First-principles data

transition-state theory on rev-vdW-DF2//r2SCAN+rVV10 predicts that the reaction O-H* + GaMe3 → O-GaMe2* + CH4 (GaMe3 = trimethylgallium) at a full inhibitor layer of (dimethylamino)trimethylsilane (bound by SiMe3(NMe2) + H* → SiC3H9* + C2H7N; 2.8 per nm²), less one molecule per cell, on amorphous SiO2 with 4.1 OH per nm² (1.45 nm² cell, gas at 10 Pa) (remark: not checked against measurements; one patch of a glass that a learned potential made; the slab has a lower form; with estimated vibrations) has an E_a(from adsorbed state, 250 °C) in the Arrhenius rate law of 0.87 eV, a common logarithm of the forward reaction rate coefficient (per second, from the adsorbed state) at 250 °C of 4.8, a log10 of the backward rate constant (s⁻¹) at 250 °C of -7.6, an Arrhenius desorption energy E_des of the gaseous product, T = 250 °C of 0.07 eV, a log10 of the desorption rate constant of the gaseous product in s⁻¹ at 250 °C of 12.6 and a log10 γ (γ = reaction probability per collision) at 250 °C of -10.0.
transition-state theory on rev-vdW-DF2//r2SCAN+rVV10 gives the reaction [C6H7N]* + HfCl4 → [C6H7N]·HfCl4* at a full inhibitor layer of aniline (bound by aniline → C6H6N* + H*; 1.7 per nm²) on HfO2 (amorphous, bare surface) (1.19 nm² cell, gas at 10 Pa) (remark: not checked against measurements; an unconfirmed saddle; one patch of a glass that a learned potential made; with estimated vibrations) an E_a(from adsorbed state, 250 °C) in the Arrhenius rate law of 1.25 eV, a common logarithm of the forward reaction rate coefficient (per second, from the adsorbed state) at 250 °C of 1.0, a log10 of the backward rate constant (s⁻¹) at 250 °C of 5.6 and a log10 of the site-normalized forward reaction rate in s⁻¹ at 250 °C, treating the reaction as irreversible of 1.0.
transition-state theory on optB88-vdW//r2SCAN+rVV10 gives the reaction Hf(NMe2)4 → C8H23HfN4* + H* (by C-H scission; Hf(NMe2)4 = tetrakis(dimethylamido)hafnium) at a full inhibitor layer of aniline (bound by aniline → C6H6N* + ½ H2; 3.0 per nm²), less one molecule per cell, on bare Rh(111) (0.99 nm² cell, gas at 10 Pa) (remark: not checked against measurements; its electronic state is in doubt; r2SCAN+rVV10's magnetism here may be an artefact; with estimated vibrations) an E_a(from adsorbed state, 250 °C) in the Arrhenius rate law of 0.39 eV, a common logarithm of the forward reaction rate coefficient (per second, from the adsorbed state) at 250 °C of 9.3, a log10 of the backward rate constant (s⁻¹) at 250 °C of 7.9 and a log10 γ (γ = reaction probability per collision) at 250 °C of -0.2.
transition-state theory on r2SCAN+rVV10 predicts that the reaction Hf(OtBu)4 → Hf(OtBu)3* + OtBu* (Hf(OtBu)4 = tetrakis(tert-butoxo)hafnium) on bare TiN(100) (1.78 nm² cell, gas at 10 Pa) (remark: this method missed its lab check on sticking probabilities; crowded by its periodic images) has an E_a(from adsorbed state, 250 °C) in the Arrhenius rate law of 1.92 eV, a lg(A/s⁻¹) for the forward reaction of the adsorbed reactant, T = 250 °C of 14.5, a common logarithm of the forward reaction rate coefficient (per second, from the adsorbed state) at 250 °C of -4.0, a log10 of the backward rate constant (s⁻¹) at 250 °C of 4.2 and a log10 of the site-normalized forward reaction rate in s⁻¹ at 250 °C, treating the reaction as irreversible of -4.0.
transition-state theory on r2SCAN+rVV10 gives the reaction Ru(EtCp)2 → C14H17Ru* + H* (by C-H scission; Ru(EtCp)2 = bis(ethylcyclopentadienyl)ruthenium) at a full inhibitor layer of benzenethiol (bound by PhSH → C6H5S* + ½ H2; 1.9 per nm²) on bare Ru(0001) (1.57 nm² cell, gas at 10 Pa) (remark: not checked against measurements; the inhibitors move aside, over an unknown barrier; with estimated vibrations) an E_a(from adsorbed state, 250 °C) in the Arrhenius rate law of 0.84 eV, a lg(A/s⁻¹) for the forward reaction of the adsorbed reactant, T = 250 °C of 12.8, a common logarithm of the forward reaction rate coefficient (per second, from the adsorbed state) at 250 °C of 4.8, a log10 of the backward rate constant (s⁻¹) at 250 °C of 11.3 and a log10 γ (γ = reaction probability per collision) at 250 °C of -6.8.
transition-state theory on r2SCAN+rVV10 gives the reaction Co(C5H5)* + H2 → CoH* + CpH on Cu2O(100) with 5.6 bridging OH per nm² (a model of copper's native oxide), carrying the product of O-H* + CoCp2 → O-Co(C5H5)* + CpH (1.43 nm² cell, gas at 10 Pa) (remark: not checked against measurements; a bond of the adsorbed molecule is much longer than in the gas; a spin crossing wasn't calculated; the precursor's own reaction is doubtful) an E_a(from adsorbed state, 250 °C) in the Arrhenius rate law of 0.57 eV, a lg(A/s⁻¹) for the forward reaction of the adsorbed reactant, T = 250 °C of 12.7 and a common logarithm of the forward reaction rate coefficient (per second, from the adsorbed state) at 250 °C of 7.2.
transition-state theory on optB88-vdW//r2SCAN+rVV10 predicts that the reaction HfCl4 → HfCl3* + Cl* at a full inhibitor layer of pyridine (bound by pyridine → C5H4N* + ½ H2; 4.2 per nm²) on bare (111) face of platinum (1.67 nm² cell, gas at 10 Pa) (remark: not checked against measurements; the inhibitors move aside, over an unknown barrier; with estimated vibrations) has an E_a(from adsorbed state, 250 °C) in the Arrhenius rate law of 1.88 eV, a common logarithm of the forward reaction rate coefficient (per second, from the adsorbed state) at 250 °C of -5.0, a log10 of the backward rate constant (s⁻¹) at 250 °C of 12.2 and a log10 of the site-normalized forward reaction rate in s⁻¹ at 250 °C, treating the reaction as irreversible of -12.8.
transition-state theory on rev-vdW-DF2//r2SCAN+rVV10 gives the reaction Mo(C6H6)2 → Mo(C6H6)* + C6H6 on amorphous TiO2 with 4.1 OH/nm² (1.46 nm² cell, gas at 10 Pa) (remark: this method missed its lab check on sticking probabilities; a lower path may exist; a spin crossing wasn't calculated; an electron probably moves on adsorption; one patch of a glass that a learned potential made; the adsorbed molecule is an ion; the saddle covers only part of the step; the saddle may be that of another motion) an E_a(from adsorbed state, 250 °C) in the Arrhenius rate law of 1.28 eV and a common logarithm of the forward reaction rate coefficient (per second, from the adsorbed state) at 250 °C of 0.7.
transition-state theory on rev-vdW-DF2//r2SCAN+rVV10 gives the reaction Mo(PhEt)2 → Mo(PhEt)* + PhEt (Mo(PhEt)2 = bis(ethylbenzene)molybdenum) on native oxide of tungsten, modeled as amorphous WO3 with 4.1 OH per nm² (1.46 nm² cell, gas at 10 Pa) (remark: this method missed its lab check on sticking probabilities; a lower path may exist; an electron probably moves on adsorption; an upper limit; from a constrained structure, not a true saddle; its electronic state is in doubt; one patch of a glass that a learned potential made; the adsorbed molecule is an ion; with estimated vibrations) an E_a(from adsorbed state, 250 °C) in the Arrhenius rate law of 1.07 eV and a common logarithm of the forward reaction rate coefficient (per second, from the adsorbed state) at 250 °C of 0.8.
transition-state theory on HSE06-D3(BJ)//r2SCAN+rVV10 gives the reaction O-H* + MoF6 → O-MoF5* + HF on rutile SnO2(110) bearing 4.7 on-top (terminal) OH and 4.7 bridging OH per square nanometre (1.29 nm² cell, gas at 10 Pa) (remark: r2SCAN+rVV10 missed its lab check on sticking probabilities; a lower path may exist; a proton moves first, over the path's highest saddle; includes a surface proton's move; other bonds change too; sensitive to the slab's thickness) an E_a(from adsorbed state, 250 °C) in the Arrhenius rate law of 0.21 eV and a common logarithm of the forward reaction rate coefficient (per second, from the adsorbed state) at 250 °C of 11.5.
transition-state theory on r2SCAN+rVV10 gives the reaction [C8H11O2Si]* + Mo(CO)6 → [C8H11O2Si]Mo(CO)5* + CO at a full inhibitor layer of trimethoxy(phenyl)silane (bound by SiPh(OMe)3 + H* → SiC8H11O2* + CH4O; 1.8 per nm²) on amorphous Al2O3 with 7.2 OH per nm² (1.11 nm² cell, gas at 10 Pa) (remark: not checked against measurements; one patch of a glass that a learned potential made; the slab has a lower form; with estimated vibrations) an E_a(from adsorbed state, 250 °C) in the Arrhenius rate law of 1.29 eV, a lg(A/s⁻¹) for the forward reaction of the adsorbed reactant, T = 250 °C of 12.9, a common logarithm of the forward reaction rate coefficient (per second, from the adsorbed state) at 250 °C of 0.4, a log10 of the backward rate constant (s⁻¹) at 250 °C of 8.1 and a log10 γ (γ = reaction probability per collision) at 250 °C of -11.2.
transition-state theory on rev-vdW-DF2//r2SCAN+rVV10 gives the reaction Hf(NMe2)4 → C8H23HfN4* + H* (by C-H scission; Hf(NMe2)4 = tetrakis(dimethylamido)hafnium) at a full inhibitor layer of 1,3-diisopropylimidazol-2-ylidene (bound by IiPr → IiPr*; 1.3 per nm²) on bare (111) face of copper (1.48 nm² cell, gas at 10 Pa) (remark: not checked against measurements; with estimated vibrations) an E_a(from adsorbed state, 250 °C) in the Arrhenius rate law of 1.45 eV, a common logarithm of the forward reaction rate coefficient (per second, from the adsorbed state) at 250 °C of -4.1, a log10 of the backward rate constant (s⁻¹) at 250 °C of 11.2 and a log10 γ (γ = reaction probability per collision) at 250 °C of -17.3.
transition-state theory on optB88-vdW//r2SCAN+rVV10 gives the reaction MoCl5 → MoCl5* (between the inhibitors) at a full inhibitor layer of butanal (bound by butanal → C4H7O* + ½ H2; 6.1 per nm²), less one molecule per cell, on bare Co(0001) (1.47 nm² cell, gas at 10 Pa) (remark: not checked against measurements; from a constrained structure, not a true saddle; the adsorbed precursor is ionized, so this holds only at about one per cell; the inhibitors move aside, over an unknown barrier; the reference layer relaxed to a lower form; the top may be a constrained point on the way into the layer; with estimated vibrations) an E_a(from adsorbed state, 400 °C) in the Arrhenius rate law of 0.65 eV, a common logarithm of the forward reaction rate coefficient (per second, from the adsorbed state) at 400 °C of 7.6 and a log10 of the site-normalized forward reaction rate in s⁻¹ at 400 °C, treating the reaction as irreversible of 3.8.
transition-state theory on r2SCAN+rVV10 predicts that the reaction Ru(acac)2* + H2 → RuH(acac)* + Hacac on amorphous Si3N4 with 4.3 NH2 and 4.3 NH per nm², carrying the product of N-H* + Ru(acac)3 → N-Ru(acac)2* + Hacac (2.33 nm² cell, gas at 10 Pa) (remark: not checked against measurements; a higher saddle may lie on the way; an approximate top, which may be no true saddle; its edge-sharing tetrahedra may be unusually reactive; one patch of a glass that a learned potential made; the slab has a lower form) has an E_a(from adsorbed state, 250 °C) in the Arrhenius rate law of 1.17 eV, a lg(A/s⁻¹) for the forward reaction of the adsorbed reactant, T = 250 °C of 10.1, a common logarithm of the forward reaction rate coefficient (per second, from the adsorbed state) at 250 °C of -1.2, a log10 of the backward rate constant (s⁻¹) at 250 °C of 8.7 and a log10 γ (γ = reaction probability per collision) at 250 °C of -15.8.
transition-state theory on optB88-vdW//r2SCAN+rVV10 gives the reaction C6H6N* + NH3 → aniline + NH2* at a full inhibitor layer of aniline (bound by aniline → C6H6N* + ½ H2; 2.7 per nm²) on bare (110) face of tungsten (1.48 nm² cell, gas at 10 Pa) (remark: r2SCAN+rVV10 missed its lab check on layers' densities and losses; includes a rearrangement of the surface) an E_a(from adsorbed state, 250 °C) in the Arrhenius rate law of 0.59 eV and a common logarithm of the forward reaction rate coefficient (per second, from the adsorbed state) at 250 °C of 7.0.
transition-state theory on rev-vdW-DF2//r2SCAN+rVV10 gives the reaction Ru(PhEt)* + H2 → Ru(H2)* + PhEt on amorphous MoO3 with 4.1 OH per nm² (a model of molybdenum's native oxide), carrying the product of Ru(PhEt)(Et-chd) → Ru(PhEt)* + Et-chd (1.46 nm² cell, gas at 10 Pa) (remark: not checked against measurements; a lower path may exist; a structure isn't fully relaxed; from a constrained structure, not a true saddle; includes a rearrangement of the surface; its electronic state is in doubt; one patch of a glass that a learned potential made; the precursor's own reaction is doubtful; with estimated vibrations) an E_a(from adsorbed state, 250 °C) in the Arrhenius rate law of 0.73 eV and a common logarithm of the forward reaction rate coefficient (per second, from the adsorbed state) at 250 °C of 7.5.
transition-state theory on rev-vdW-DF2//r2SCAN+rVV10 predicts that the reaction Ru(chd)(CO)2* + H2 → Ru(chd)(CO)2(H2) (which leaves the surface) on hydroxylated monoclinic ZrO2(-111), with 4.5 bridging OH per nm², carrying the product of Ru(chd)(CO)3 → Ru(chd)(CO)2* + CO (1.33 nm² cell, gas at 10 Pa) (remark: not checked against measurements) has an E_a(from adsorbed state, 250 °C) in the Arrhenius rate law of 0.73 eV, a common logarithm of the forward reaction rate coefficient (per second, from the adsorbed state) at 250 °C of 5.3, a log10 of the backward rate constant (s⁻¹) at 250 °C of 9.8 and a log10 γ (γ = reaction probability per collision) at 250 °C of -7.7.
transition-state theory on rev-vdW-DF2//r2SCAN+rVV10 gives the reaction O-H* + Ru(EtCp)2 → O-Ru(EtCp)* + EtCpH (Ru(EtCp)2 = bis(ethylcyclopentadienyl)ruthenium) at a full inhibitor layer of aniline (bound by aniline + OH* → C6H6N* + H2O; 4.3 per nm²) on amorphous InGaZnO4 with 6.9 OH/nm² (1.16 nm² cell, gas at 10 Pa) (remark: not checked against measurements; a higher saddle may lie on the way; one patch of a glass that a learned potential made; the slab has a lower form; with estimated vibrations) an E_a(from adsorbed state, 250 °C) in the Arrhenius rate law of 3.90 eV, a common logarithm of the forward reaction rate coefficient (per second, from the adsorbed state) at 250 °C of -24.9, a log10 of the backward rate constant (s⁻¹) at 250 °C of 13.0 and a log10 γ (γ = reaction probability per collision) at 250 °C of -37.7.
transition-state theory on optB88-vdW//r2SCAN+rVV10 gives the reaction Ru(dmbd)(CO)3 → Ru(dmbd)(CO)2* + CO (Ru(dmbd)(CO)3 = tricarbonyl(2,3-dimethylbutadiene)ruthenium) on Si(100)-(2×1), with one OH and one H on each dimer, and every OH on the same side of the row (1.18 nm² cell, gas at 10 Pa) (remark: r2SCAN+rVV10 missed its lab check on sticking probabilities; with estimated vibrations) an E_a(from adsorbed state, 250 °C) in the Arrhenius rate law of 1.65 eV, a common logarithm of the forward reaction rate coefficient (per second, from the adsorbed state) at 250 °C of -2.7, a log10 of the backward rate constant (s⁻¹) at 250 °C of 10.6 and a log10 γ (γ = reaction probability per collision) at 250 °C of -13.7.